PtCo3 (space group Pm-3m)
functional: optB86b-vdW+SOC
magnetic moment: 1.4 μB per atom

Mo3WS12 (space group P4)
functional: HSE06+D3
ρ_calc: 3.718 g/cm^3
mean NN distance: 2.114 Å
a: 5.729 Å
c: 11.66 Å
W–neighbour distance averaged over the 5 closest atoms: 2.280 Å
Mo–neighbour distance averaged over the 5 closest atoms: 2.285 Å

cuprite (red copper oxide), +1.5% shear, axes [110] and [001]
functional: HSE06 hybrid DFT
calculated direct band gap: 1.945 eV
energy difference ΔE with respect to the unstrained lattice: 0.120 meV per atom
shearing stress (τ): 0.191 GPa
lab value: unstrained Cu2O (cuprite, Pn-3m): band gap = 2.2 eV

IrPTe (space group P2_13)
functional: DFT-LDA
minimum optical phonon frequency ω_min at the Γ point (imaginary modes negative): 112.0 cm-1

B2 VRu
functional: PBEsol+DMFT
largest paramagnetic-state d-shell local moment at long times: 0.432 μB
largest equal-time local magnetic moment of any d shell: 1.888 μB
mass enhancement factor: 1.373

hafnium triselenide (HfSe3) (space group P2_1/m), -1.5% (001) biaxial strain
functional: rVV10
remark: without LO-TO splitting
top zone-centre optical mode: 250 cm-1
lab value: unstrained HfSe3 (P21/m): highest zone-centre phonon = 295 cm⁻¹ (298 K, Ag mode, Raman)

BaPtPb3 (space group I4mm)
functional: DFT (PBEsol)
GH: 16.11 GPa
Hill Young's modulus EH: 44.20 GPa
elastic tensor component C11: 78.84 GPa
elastic tensor component C12: 45.37 GPa
elastic tensor component C13: 47.39 GPa
elastic tensor component C33: 78.77 GPa

MgV2Cl6 (space group C2/m)
functional: rVV10
remark: not the ground state
ΔHf: -1.6 eV per atom

Nb3N5 (space group Cmcm)
functional: PET-OMat-S (machine-learned potential)
cell volume per atom: 13 Å³/atom

Cu2ZnHfSe4 (space group I-4)
functional: PET-OMAD-S (machine-learned potential)
minimum optical phonon frequency ω_min at the Γ point (imaginary modes negative): 55.33 cm-1

ZrV4Mo (space group F-43m)
functional: HSE06 hybrid DFT
ΔHf: 0.0 eV per atom

Ni5BiTe2 (space group I4/mmm)
functional: r2SCAN+rVV10
cell volume per atom: 17 Å³/atom